Calculated properties

adsorbed S atom on the Ir(111) surface, sulfur coverage of 1.7 nm⁻², most stable position; rev-vdW-DF2 (remark: this method missed its lab check on pure metals); adsorption energy (S taken from gaseous H2S minus H2, negative if exothermic): -2.37 eV
third transition state in the aqueous cleavage of the Si-O bond of SiF3-OSiH3 (a cluster model of SiO2) by HF2⁻ with NH4⁺, 3 further explicit waters, etchant at 1 mol/L, its parts already together, associative path; at this point: Si-O breaks; B3LYP-D4/C-PCM; Si-O distance (bond to the leaving group): 3.049 Å; magnitude of the imaginary frequency: 60 cm-1
first transition state in the aqueous oxidation of the Si-Si bond of Si(OH)3-SiH3 (a cluster model of silicon) by HO2⁻, 1 further explicit water, etchant at 1 mol/L, multistep oxidation; at this point: Si-O forms; ωB97M-V/SMD//B3LYP-D4; Si-Si Wiberg bond order (bond to the leaving group): 0.88; intrinsic atomic orbital charge on the central Si: 1.54 e; intrinsic atomic orbital charge on the leaving Si: 0.27 e; Si-O Wiberg bond order (forming bond): 0.18
freestanding (110)-oriented rutile TiO2 (P42/mnm) film 4 cation layers thick, 2×1 cell, with 1 × (O replaced by 2 F) on each face per 38 Å² cell; r2SCAN+rVV10 (remark: not checked against measurements); spacing between cation layers 1 and 2 (counted from the surface, mean of both faces): 3.300 Å; spacing between cation layers 2 and 3 (counted from the surface, mean of both faces): 3.277 Å